Calculated properties

Al6BiSbTe4 in P4/mmm, 1 + 1 superlattice
functional: PBEsol
formation energy: -0.1 eV/atom

Co2NiPtCu6 in Pm, #6
functional: PET-OMat-S (machine-learned potential)
formation energy: 0.0 eV/atom

Ba4Pt2CuAu in R3m, #160, 1/1 SL
functional: SCAN+rVV10
remark: doubtful: it includes the strain energy of another functional's geometry
formation energy: -0.6 eV/atom

Y2C3N6 in C2/m, #12
functional: r2SCAN
formation energy: -1.0 eV/atom

VSnO4 in P-421m, #113, 2/2 SL
functional: AM05
remark: doubtful: it includes the strain energy of another functional's geometry
formation energy: -1.9 eV/atom

Nb3Te in Pm-3n, #223
functional: r2SCAN+SOC
formation energy: -0.2 eV/atom

PtAu5 in P4/mmm, #123
functional: rSCAN
remark: doubtful: it includes the strain energy of another functional's geometry
formation energy: 0.0 eV/atom

ReWTe4 in P-3m1, #164, 2/2 SL
functional: r2SCAN+rVV10
formation energy: 0.0 eV/atom

Cr6SnGe in P-6m2, #187, 1/1 SL
functional: PBEsol
formation energy: 0.2 eV/atom

Ta2VRu in P4/mmm, #123
functional: PET-OMat-S (machine-learned potential)
formation energy: -0.3 eV/atom

MgLaCu2 in P63/mmc, #194
functional: HSE06
remark: doubtful: it includes the strain energy of another functional's geometry
formation energy: -0.2 eV/atom

orthorhombic copper germanium selenide in Imm2, #44
functional: SCAN
remark: doubtful: it includes the strain energy of another functional's geometry
formation energy: -0.3 eV/atom
lab value: formation enthalpy -173.9 kJ/mol (298 K, EMF)